Crystal, Symmetry, Theory, Plasma frequency [eV], Rms Fermi velocity [×10⁵ m/s], Resistivity times mean free path [×10⁻¹⁶ Ω m²], Lowest plasma frequency [eV], Highest plasma frequency [eV], Resistivity times mean free path along best axis [×10⁻¹⁶ Ω m²]
Ti3GaN (titanium gallium nitride), P4/mbm, r2SCAN meta-GGA, 2.39, 2.32, 21.5, 2.23, 2.66, 18.7
Ca2Ni3AlAs4, P-4m2, r2SCAN meta-GGA, 3.30, 3.85, 19.6, 2.07, 3.77, 15.9